hybrid DFT (HSE06) run on B1 magnesia, nearest-neighbor N_O–Hᵢ pair, charge -1, spin 1/2, about Cs symmetry, nucleus: O with 1 H at 1.98 Å and 6 Mg at 2.05 to 2.19 Å, 1.98 Å from the atom with the most spin (remark: this charge is never the stable one) finished: principal ¹⁷O hyperfine value (smallest in size) = -54.7 MHz, principal ¹⁷O hyperfine value (middle in size) = -54.7 MHz, principal ¹⁷O hyperfine value (largest in size) = -101 MHz, core-polarization part of the isotropic ¹⁷O hyperfine coupling = 11.8 MHz
hybrid DFT (HSE06) run on hafnon (hafnium orthosilicate), Sc_Hf center, charge +1, spin 1, about C1 symmetry, nucleus: O with 1 Si at 1.65 Å and 2 Hf at 2.18 to 2.28 Å, 4.39 Å from the atom with the most spin (remark: a lower, rearranged state exists) finished: principal ¹⁷O hyperfine value (smallest in size) = 0.96 MHz, principal ¹⁷O hyperfine value (middle in size) = 1.42 MHz, principal ¹⁷O hyperfine value (largest in size) = -58.8 MHz, core-polarization part of the isotropic ¹⁷O hyperfine coupling = 16.8 MHz
hybrid DFT (HSE06) run on monoclinic HfO2 (space group P21/c), Lu on Hf's site next to Zr on Hf's site, charge +1, spin 1, about C1 symmetry, nucleus: O with 1 Zr at 2.07 Å, 1 Hf at 2.10 Å, 1 O at 2.34 Å and 1 Lu at 2.43 Å, 2.95 Å from the atom with the most spin finished: principal ¹⁷O hyperfine value (smallest in size) = 11.0 MHz, principal ¹⁷O hyperfine value (middle in size) = 12.4 MHz, principal ¹⁷O hyperfine value (largest in size) = -103 MHz, core-polarization part of the isotropic ¹⁷O hyperfine coupling = 32.8 MHz
hybrid DFT (HSE06) run on α-Al2O3 (space group R-3c), Os on Al's site, charge +3, spin 1, about C1 symmetry, nucleus: O with 1 Os at 1.94 Å and 3 Al at 1.94 to 2.15 Å, 1.94 Å from the atom with the most spin finished: principal ¹⁷O hyperfine value (smallest in size) = 1.89 MHz, principal ¹⁷O hyperfine value (middle in size) = 3.02 MHz, principal ¹⁷O hyperfine value (largest in size) = -13.6 MHz, core-polarization part of the isotropic ¹⁷O hyperfine coupling = 3.80 MHz
hybrid DFT (HSE06) run on cubic yttria, nearest-neighbor Ge_Y–Si_Y pair, charge +1, spin 1/2, on the Y site with 6 O at a mean 2.28 Å and the Y site with 6 O at a mean 2.28 Å, about C1 symmetry, nucleus: O with 3 Y at 2.17 to 2.24 Å, 2.59 Å from the atom with the most spin, the higher in isotropic coupling's size of 2 such (remark: this charge is never the stable one) finished: principal ¹⁷O hyperfine value (smallest in size) = -33.7 MHz, principal ¹⁷O hyperfine value (middle in size) = -33.8 MHz, principal ¹⁷O hyperfine value (largest in size) = -66.7 MHz, core-polarization part of the isotropic ¹⁷O hyperfine coupling = 8.63 MHz
hybrid DFT (HSE06) run on monoclinic zirconium dioxide (space group P2₁/c), Pt_Zr center, charge +2, spin 1, about C1 symmetry, nucleus: O with 1 Pt at 1.98 Å and 3 Zr at 2.24 to 2.45 Å, 2.94 Å from the atom with the most spin (remark: a lower, rearranged state exists) finished: principal ¹⁷O hyperfine value (smallest in size) = 5.42 MHz, principal ¹⁷O hyperfine value (middle in size) = 6.98 MHz, principal ¹⁷O hyperfine value (largest in size) = -27.5 MHz, core-polarization part of the isotropic ¹⁷O hyperfine coupling = 9.16 MHz
hybrid DFT (HSE06) run on ZrSiO4 (space group I41/amd), P on Si's site, charge -2, spin 1/2, about C1 symmetry, nucleus: O with 1 Si at 1.67 Å and 2 Zr at 2.12 to 2.14 Å, 2.72 Å from the atom with the most spin (remark: this charge is never the stable one) finished: principal ¹⁷O hyperfine value (smallest in size) = -15.3 MHz, principal ¹⁷O hyperfine value (middle in size) = -15.5 MHz, principal ¹⁷O hyperfine value (largest in size) = -20.6 MHz, core-polarization part of the isotropic ¹⁷O hyperfine coupling = 0.87 MHz
hybrid DFT (HSE06) run on HfZrO₄ (HZO) (space group Pc), nearest-neighbor La_Zr–La_Zr pair, polar orthorhombic phase, Hf and Zr in alternate (001) planes, charge -1, spin 1/2, about C1 symmetry, nucleus: O with 2 Hf at 2.08 to 2.13 Å and 2 La at 2.30 to 2.39 Å, 4.59 Å from the atom with the most spin (remark: this charge is never the stable one) finished: principal ¹⁷O hyperfine value (smallest in size) = -1.53 MHz, principal ¹⁷O hyperfine value (middle in size) = -1.56 MHz, principal ¹⁷O hyperfine value (largest in size) = -11.0 MHz, core-polarization part of the isotropic ¹⁷O hyperfine coupling = 2.60 MHz